DFT results

We ran rev-vdW-DF2 on SiH3Cl adsorbed on silicon-terminated PtSi(011) (lattice axes b < a < c) with a precoverage of 17.7 Pt per nm² (surface cell area 1.58 nm²) (remark: this method missed its lab check on clean surfaces; an adsorbed state may be short-lived; it may split as it lands; it binds differently on the clean surface) and found that its change in adsorption energy from the clean surface (positive if weaker) is -0.24 eV.
When a surface P atom (bonded to 3 In, and to N of the adsorbate; 0.3 Å below the adsorbate-free surface's top heavy atom) beside reacted Sn(NMe2)4 (split into C6H18N3Sn (on In) and C2H6N (on P)) on clean InP(110) slab (surface concentration Γ = 0.68 nm⁻²) is calculated with HSE06 ΔSCF on r2SCAN+rVV10 geometries (remark: its lab check passed, but had no case like this; other products may be lower), the core-level P 2p3/2 binding energy (from the vacuum level of the adsorbate-free surface, calibrated to one measured line) is 134.49 eV and the core-level P 2p3/2 binding-energy shift (relative to the substrate's own line) is 1.14 eV.